Simulation summary

r²SCAN predicts that the (102) surface of Zn2PdO3 (P42/mmc) (remark: may be polar) has a surface energy σ of 1.38 J m⁻². r²SCAN gives a (100)-oriented Al3PSe3 surface (Cmc2_1, No. 36) a surface energy σ of 0.38 J m⁻². r²SCAN predicts that a (10-10)-oriented NbHf5C6 surface (P3_112, No. 151) has a surface energy σ of 3.74 J m⁻². r²SCAN gives a (331)-oriented C15 Cr2Ta surface (no spin) a surface energy σ of 3.67 J m⁻². r²SCAN gives a (201)-oriented Ga4CuV2 surface (P4/mbm, No. 127) a surface energy σ of 1.59 J m⁻². r2SCAN+rVV10 gives the (10-14) surface of NaYS2 (R-3m) a surface energy σ of 0.63 J m⁻². r²SCAN predicts that a (120)-oriented HfPbO4 surface (P2/c, No. 13) has a surface energy σ of 1.25 J m⁻². r²SCAN gives the (0001) surface of Sr13Ca27Al2P28 (P3) (remark: may be polar) a surface energy σ of 0.62 J m⁻².